First-principles data

wurtzite GaN with Sr on 25% of the cation sites and Si on 25% of the cation sites, stress-free, one quasi-random Ga24Sr12Si12N48 cell
functional: r2SCAN+rVV10
ECN(Ga): 3.8
average bond distance of Ga to its bonded neighbors: 1.960 Å
ECN(Sr): 4.3
average bond distance of Sr to its bonded neighbors: 2.467 Å
ECN(Si): 3.6
average bond distance of Si to its bonded neighbors: 1.751 Å